[r²SCAN ΔSCF on r²SCAN+rVV10 geometries] amorphous Al2O3 surface at a coverage of 7.2 F atoms per nm², N atom (bonded to N and O) of intact adsorbed N2O, adsorbate coverage of 0.90 per nm² (remark: not checked against measurements; one small patch, and a learned potential made the glass; the surface is metastable, as it has a lower form; less sure, as electrons probably drifted into a level that the hole pulls down): core-level N 1s binding-energy shift (relative to N bonded to N and O in gaseous N2O) = 0.34 eV, final-state (screening) part of the N 1s shift (relative to N bonded to N and O in gaseous N2O) = -1.45 eV
[PBE0-D3(BJ)//ωB97X-D3(BJ)] the gas-phase dissociative ionization e⁻ + Si(CH2tBu)(OMe)3 → Si(CH2tBu)(OMe)2 + OCH3⁺ (rearranged) + 2 e⁻ (remark: not checked against measurements): thermochemical onset at 0 K = 12.30 eV